* gaseous TiCl2(NEt2)⁻, triplet, anion of: dichloro(diethylamido)titanium: ωB97X-D3(BJ) Ti–Cl distance (center to ligand) 2.377 angstrom, Ti–N distance 1.997 angstrom, Cl–Ti–Cl angle 129 degrees, minimum bond angle θ(Cl–Ti–N) 115 degrees, widest Cl–Ti–N angle 116 degrees
* the gas-phase ligand exchange Ti(CH3)Cl3 + Al(CH3)3 → Ti(CH3)2Cl2 + Al(CH3)2Cl: ωB97X-D3(BJ) R_Ti–Cl (reacting bond in reactant 1) 2.17 angstrom, MBO(Ti–Cl) for the reacting bond in the first reactant 1.15, Hirshfeld charge of Ti in the first reactant 0.45 e, separation between the Al and C atoms of the second reactant's reacting bond 1.96 angstrom, second-reactant Mayer bond order for the Al–C bond that undergoes reaction 1.05, Hirshfeld (stockholder) charge of aluminum in the second reactant 0.59 e
* reactant complex of the gas-phase ligand exchange TiCpCl3 + AlH3 → TiHCpCl2 + AlH2Cl, singlet spin state: ωB97X-D3(BJ) length of the Ti–Cl bond that is cleaved in the reaction 2.30 angstrom, Ti–Cl Mayer BO (bond cleaved in the reaction) 0.85, length of the Al–H bond that is cleaved in the reaction 1.60 angstrom, Al–H Mayer BO (bond cleaved in the reaction) 0.93, Ti–H distance (bond formed in the reaction) 3.62 angstrom, Mayer bond order of the Ti–H bond formed in the reaction 0.00
* gaseous TiCl2(OH), name: dichloro(hydroxo)titanium: ωB97X-D3(BJ) Ti–Cl distance (center to ligand) 2.216 angstrom, Ti–O distance 1.763 angstrom, Cl–Ti–Cl angle 120 degrees, chlorine–titanium–oxygen angle 120 degrees
* gas-phase protolysis Ti(N(CH3)2)4 + HCl → Ti(N(CH3)2)3Cl + HN(CH3)2: ωB97X-D3(BJ) d(Ti–Cl) of the new bond in the first product 2.28 angstrom, Ti-Cl Mayer BO (bond formed, product 1) 0.99, Hirshfeld atomic charge of titanium in product 1 0.45 e, new H–N bond length in the second product 1.01 angstrom, Mayer bond order of the new H-N bond in the second product 0.98
* the gas-phase ligand exchange TiF4 + AlCl3 → TiClF3 + AlCl2F: ωB97X-D3(BJ) d(Ti–Cl) of the new bond in the first product 2.17 angstrom, Ti-Cl Mayer BO (bond formed, product 1) 1.12, Hirshfeld atomic charge of titanium in product 1 0.74 e, new Al–F bond length in the second product 1.64 angstrom, Mayer bond order of the new Al-F bond in the second product 1.15, partial atomic charge of aluminum in the second product (Hirshfeld method) 0.64 e
* gaseous TiClBr, name: bromochlorotitanium: ωB97X-D3(BJ) Ti–Cl distance 2.247 angstrom, Ti–Br distance 2.394 angstrom, bromine–titanium–chlorine angle 180 degrees
* product complex of the gas-phase ligand exchange TiCpCl3 + Al(CH3)3 → Ti(CH3)CpCl2 + Al(CH3)2Cl, singlet spin state: ωB97X-D3(BJ) length of the Ti–Cl bond that is cleaved in the reaction 2.56 angstrom, Ti–Cl Mayer BO (bond cleaved in the reaction) 0.56, length of the Al–C bond that is cleaved in the reaction 4.34 angstrom, Al–C Mayer BO (bond cleaved in the reaction) 0.00, Ti–C distance (bond formed in the reaction) 2.09 angstrom, Mayer bond order of the Ti–C bond formed in the reaction 1.18
* gaseous TiCl3I, name: trichloroiodotitanium: ωB97X-D3(BJ) Ti–Cl distance (center to ligand) 2.156 angstrom, Ti–I distance 2.497 angstrom, Cl–Ti–Cl angle 110 degrees, chlorine–titanium–iodine angle 109 degrees
* gaseous TiCl3(OEt), name: trichloro(ethoxo)titanium: ωB97X-D3(BJ) Ti–Cl distance (center to ligand) 2.187 angstrom, Ti–O distance 1.713 angstrom, smallest angle between two Ti–Cl bonds at the same Ti atom 110 degrees, largest chlorine–titanium–chlorine bond angle 111 degrees, minimum bond angle θ(Cl–Ti–O) 108 degrees, widest Cl–Ti–O angle 109 degrees
* transition state of the gas-phase ligand exchange TiCpCl3 + Al(CH3)3 → Ti(CH3)CpCl2 + Al(CH3)2Cl, step 1 of 2 on the singlet surface: ωB97X-D3(BJ) length of the Ti–Cl bond that is cleaved in the reaction 2.36 angstrom, Ti–Cl Mayer BO (bond cleaved in the reaction) 0.78, length of the Al–C bond that is cleaved in the reaction 2.00 angstrom, Al–C Mayer BO (bond cleaved in the reaction) 0.87, Ti–C distance (bond formed in the reaction) 2.95 angstrom, Mayer bond order of the Ti–C bond formed in the reaction 0.22
* metathesis reaction TiBr4 + BCl3 → TiBr3Cl + BBrCl2 in the gas phase: ωB97X-D3(BJ) d(Ti–Cl) of the new bond in the first product 2.15 angstrom, Ti-Cl Mayer BO (bond formed, product 1) 1.23, Hirshfeld atomic charge of titanium in product 1 0.33 e, new B–Br bond length in the second product 1.90 angstrom, Mayer bond order of the new B-Br bond in the second product 1.34, partial atomic charge of boron in the second product (Hirshfeld method) 0.14 e
* gaseous TiCl(OiPr)3: PBE0-D3(BJ) central-atom-to-ligand Ti-Cl distance 2.245 angstrom, central-atom-to-ligand Ti-O distance 1.771 angstrom, IAO charge on the central Ti 1.41 e, Q_Bader of the central Ti 2.26 e
* metathesis reaction TiCl4 + BH3 → TiHCl3 + BH2Cl in the gas phase: ωB97X-D3(BJ) R_Ti–Cl (reacting bond in reactant 1) 2.16 angstrom, MBO(Ti–Cl) for the reacting bond in the first reactant 1.20, Hirshfeld charge of Ti in the first reactant 0.42 e, separation between the B and H atoms of the second reactant's reacting bond 1.20 angstrom, second-reactant Mayer bond order for the B–H bond that undergoes reaction 0.98, Hirshfeld (stockholder) charge of boron in the second reactant 0.18 e